Simulation summary

r²SCAN with independent particles and G0W0's gap run on CaDy₁₄ZrSe₆S₁₈ (space group No. 5), gap: G0W0, wavelength: 589, thickness: 500 finished: α(589 nm) = 0.44 per μm, maximum theoretical power conversion efficiency (PCE) of a solar absorber layer 500 nm thick = 8.0 %, independent-particle electronic dielectric constant = 5.48
r²SCAN with independent particles and G0W0's gap run on Ta₂O₃Br₃ (space group No. 38), gap: G0W0, wavelength: 589, thickness: 500 finished: α(589 nm) = 0.00 per μm, maximum theoretical power conversion efficiency (PCE) of a solar absorber layer 500 nm thick = 2.8 %, independent-particle electronic dielectric constant = 3.54